First-principles data

With hybrid DFT (HSE06), we obtain for rubidium substituting for francium (RbFr) (next to 3 Cl and 3 H) in Fr₃HCl₂ (P3̄m1, No. 164) (1 in 12) a calculated largest gap near E_F of 3.658 eV and a calculated HOMO-LUMO energy gap ΔE_HL of 3.658 eV. With HSEsol+SOC, we obtain for 1T-tantalum disulphide an electronic DOS in a window of about ±0.4 eV centered on the Fermi energy of 0.399 states/eV per atom. With r²SCAN+D3(BJ)-ATM, we obtain for the (11-20) surface of CaIn2Ge2 (P-3m1) (6.6 Å film) an electronic DOS in a window of about ±0.2 eV centered on the Fermi energy of 0.283 states/eV per atom. Calculations on CaAg₂S₂ (P3̄m1, No. 164) with DFT (LDA) yield a harmonic average of the effective mass of holes over crystal directions of 0.333 mₑ, a G_VRH of 32.08 GPa, a Young's modulus (Voigt–Reuss–Hill average) of 84.63 GPa, an elastic stiffness coefficient c11 of 124.1 GPa and an elastic stiffness coefficient c12 of 61.07 GPa. With TM, we obtain for a neutral cobalt-on-chromium antisite defect (CoCr) in CrCo₂Zn₂ (I4/mmm, No. 139) (25-atom cell) an electronic DOS in a window of about ±0.4 eV centered on the Fermi energy of 0.794 states/eV per atom. With TASK, we obtain for a 2D form of InAlSe₃ (R3m, No. 160) (2 layers) a harmonic average of the effective mass of holes over crystal directions of 0.486 mₑ. Calculations on a neutral cesium monovacancy (VCs) in CsKZnSn (Amm2, No. 38) (32-atom cell) with DD-PBE0 yield a calculated largest gap near E_F of 0.394 eV, a M_tot per cell of 1 Bohr magnetons and a largest local spin magnetic moment μ_spin of 0.074 Bohr magnetons. With DFT (r2SCAN), we obtain for a neutral B vacancy (7-fold site) in VB3 (C2/m) (24-atom cell, V-rich) a formation energy of 1.97 eV.